Simulation summary

formula & symmetry & system & method & RPBE reaction energy for formation from the competing phases [meV/atom] \\
\hline
CuPZr$_4$ & P4/mcc, no. 124 & compare: mixture & RPBE against the same mixture relaxed again & 64 \\
Ni4Al & I4/m & compare: mixture & RPBE against the same mixture relaxed again & 32 \\
ScGe2 & Cmcm & compare: mixture & RPBE against the same mixture relaxed again & -2 \\